Simulation summary

According to r²SCAN, WMoN$_2$ (Imm2, #44) (+2% strain along the [100] axis, no transverse cell relaxation) has a mean distance to the nearest neighbour of 2.171 Å, a shortest distance from Mo to its first shell of neighbours of 2.166 Å and a longest distance from Mo to its first shell of neighbours of 2.230 Å.

At the GFN1-xTB (tight binding) level, Chevrel-phase NaMo$_6$Se$_8$ (-1.2% isotropic strain within the (0001) plane) shows a density of states within about 0.4 eV of the Fermi level of 0.854 states/eV per atom, an energy relative to the unstrained cell of 1.256 meV/atom and a mean in-plane stress, positive in tension of -1.232 GPa.